Task: estimate the hybrid DFT (HSE06) result for orthorhombic osmium silicide OsSi2 (No. 64).
Answer: theoretical width of the largest electronic gap close to E_F 1.489 eV and theoretical ε(lowest unoccupied) − ε(highest occupied) 1.489 eV
In the lab, it shows a band gap of 1.4 eV (approximate, from intrinsic conduction, high-temperature resistivity).

Q: What does DFT (r2SCAN) give for tetragonal intermetallic MnFe3Ni(100) surface (No. 107) (9.7 Å thin film)?
A: The E_vac − E_F is 3.85 eV.

Task: estimate the PBEsol+U result for orthorhombic FeAsO4 (No. 31) (remark: not the ground state).
Answer: net magnetization 0.83 μ_B/atom

Task: estimate the DFT (PBEsol) result for substitutional O on the N site in monoclinic ordered In1.5Ga1.5NAs2 (No. 8) (1 of 6 replaced) (remark: doubtful).
Answer: substitution energy -1.96 eV